{"compound": "Cd2Zn6S5Se3", "space_group": "P3m1", "system": "+1.5% biaxial strain in the (11-20) plane, other dimensions held", "method": "GGA-PBE", "hole mass (harmonic mean over directions) [m_e]": 0.381}
{"compound": "monoclinic Sr2SiN2Cl2", "space_group": "No. 12", "method": "GGA-PBE", "hole mass (harmonic mean over directions) [m_e]": 2.071, "shear modulus (Hill average) [GPa]": 15.61, "Young's modulus (Hill average) [GPa]": 41.13, "Poisson's ratio (Hill average)": 0.317, "longitudinal speed of sound in a polycrystal [km/s]": 4.346}